Computed values

According to DD-RSH-CAM, Ag_i in luzonite-type Ga3AlAs4 (an ordered alloy) (remark: the guest may have taken a host atom's site) has a r_min(Ag–As), charge state q = -1 of 2.43 angstrom.